C4H8N10S8 (P-1) / BLYP+D3 / me* 1.92 m_e
Pb2Hf2ZrO8 (C2/m, No. 12) / rSCAN (remark: doubtful) / me* 1.04 m_e
magnesium hexafluorogermanate (P-31c, No. 163) / MVS / me* 0.63 m_e
perovskite KZnF3 (Pm-3m), +2.4% biaxial strain in the (110) plane, other dimensions held / r²SCAN / me* 0.46 m_e
Ga6NP4As (P3m1) / HSE06 (remark: doubtful: the gap is so narrow that the bands may be inverted) / me* 0.10 m_e
GeSb4STe6 (P-3m1, No. 164) / OFR2 (remark: doubtful: the gap is so narrow that the bands may be inverted) / me* 0.12 m_e
Ag3AuS2 (R32, No. 155) / HSE12s / me* 0.42 m_e
6H-zinc monosulfide, -1.5% [11-20] uniaxial strain / HSE06 / me* 0.20 m_e; vs experiment: unstrained ZnS (hexagonal (C6v)): electron mass 0.28 m_e (single crystal)
BaAg2SnSe3Te (P1, No. 1) / MS2 (remark: doubtful) / me* 0.44 m_e
Cd3BeSeTe3 (P3m1) / HSE06 / me* 0.14 m_e
SeO2Cl2 (Fdd2, No. 43), P = 4 GPa / HSE06+D3 / me* 0.63 m_e
BAlN2 (Pca2_1, No. 29), (001) biaxial strain, ε = +1.5% / TPSS / me* 0.67 m_e
KYS2 (R-3m, No. 166) / r²SCAN+SOC / me* 0.55 m_e
PbTaNO2 (P4/mmm, No. 123) / LDA (VWN) (remark: doubtful) / me* 0.45 m_e
selenium monosulfide (P1, No. 1) / HSE06+D3 / me* 0.81 m_e
HfPtS4 (P1), at 1.5 GPa / rev-vdW-DF2 (remark: doubtful) / me* 0.70 m_e
Cs2Li2NiPdSe4 (Pmm2, No. 25) / HSE06 / me* 0.62 m_e
AlSiO3 (P-31m, No. 162), (0001) biaxial strain, ε = +1.5% / PBEsol / me* 0.46 m_e
Zr6MoWN12 (Cm, No. 8), +1% [010] uniaxial strain / PBEsol / me* 0.89 m_e
C6H2B2Cl2O4 (P-1) / LDA / me* 1.75 m_e
titanium disulphide (P6_3mc, No. 186) / HSE06 / me* 0.70 m_e; vs experiment: TiS2 (C6, P-3m1): electron mass 1.5 m_e (single crystal, 9e+20 carriers per cm³, 298 K, n-type, Ti-rich)
Pb2Mg4SSe5 (P3m1, No. 156), in the unit cell of Pb2Cd4SSe5 / r²SCAN / me* 0.90 m_e
C6H6Cl2N2O (P-1, No. 2) / LDA (remark: doubtful) / me* 3.93 m_e
lanthanum oxide bromide (P4/nmm, No. 129), in the unit cell of YOBr / vdW-DF-cx (remark: doubtful: it relaxed to a cell whose proportions differ from the given one's by over 8%) / me* 0.66 m_e